Q: What does DFT-r2SCAN give for F migration by the interstitial mechanism in Ru (P63/mmc) (at the highest saddle for diffusion along [001], F next to 3 Ru)?
A: The shortest fluorine-ruthenium distance is 1.90 Å, the distance from F to the nearest ideal Ru lattice site is 1.56 Å and the jump length λ of the fluorine atom is 1.27 Å.